Calculated properties

* tetragonal ordered Si0.75Ge0.25O2 [P-4m2]: PBEsol (remark: doubtful: the cell and its end members may not have kept one structure) energy of mixing from SiO2 and GeO2 in the Fd-3m structure 5.695 meV/atom
* tetragonal SnPb2CGe2 [I-4m2]: PBE (remark: doubtful: it includes the strain energy of another functional's geometry) formation energy 0.70 eV per atom
* monoclinic Pt4Pd(100) [C2/m], film 8.0 angstroms in thickness: PET-MAD-S 1.6 (machine-learned potential) surface energy 1.91 J/m²
* W3Mo4 [R3m], Ta substituting for W (next to 4 Mo and 4 W), 1 in 12: TPSS density of states within about 0.4 eV of the Fermi level 0.528 states/eV per atom